Computed values

According to r²SCAN, CaPdCuZn [R3m] has a density of states N(E) averaged over approximately EF ± 0.2 eV of 0.391 states/eV per atom and an average Fermi velocity of 8.006 10⁵ m/s.

According to MACE-MPA-0 (machine-learned potential), indium on the bismuth site (In_Bi) in YAuBi2 [P4/mmm, no. 123] (substituted fraction x = 1/16) has a substitutional energy of -0.08 eV.

According to LDA, CdHgSSe(100) [Pmn2_1, no. 31] (10.6 Å thick film) (remark: doubtful: it includes the strain energy of another functional's geometry) has a surface energy of 0.33 J/m².

At the PBEsol level, hafnium on the zirconium site (Hf_Zr) (7-fold site) in Zr5Sb4 [P6_3/mcm, no. 193] (5% Hf doping) shows a density of states N(E) averaged over approximately EF ± 0.4 eV of 0.588 states/eV per atom.

According to rev-vdW-DF2, Nb4WSe10 [Cm] has a density of states N(E) averaged over approximately EF ± 0.4 eV of 0.616 states/eV per atom.

At the PBEsol level, the (10-10) surface of Ca6NiAs2 [P-62m] (20.4 Å film) shows a calculated Eg of 0.00 eV.

At the r²SCAN level, a slab cut parallel to the (100) plane of CrRh8 (slab thickness ca. 8 Å, Miller indices {110} in the underlying cubic lattice, Ir substitution at the outermost Rh positions) shows a density of states N(E) averaged over approximately EF ± 0.2 eV of 1.189 states/eV per atom.

At the r²SCAN level, a neutral iridium vacancy (V_Ir) (next to 1 Ir, 3 Mg and 8 Zn) in Mg2Ir3Zn6 [C2/m, no. 12] (33-atom supercell) shows an avg. 1NN radial relaxation around the defect (+ outward, − inward) of 0.033 Å and a max. displacement of host atoms of 0.165 Å.

According to SevenNet-0 (machine-learned potential), Ag substituting for Cu in UCu2As2 [P-3m1] (1 in 12) has a substitutional energy of 0.42 eV.

At the PBEsol level, Ti5In2Bi [I4/mmm, no. 139] shows a bulk elastic modulus of 114 GPa.

According to PBEsol, MgZnO2(001) [I4_1/amd, no. 141] (10.6 Å thick film) has an ionization energy of 4.53 eV.

At the PBEsol level, PdAl4Si(11-20) [R-3m, no. 166] (8.5 Å thick film) shows an electron work function of 4.48 eV.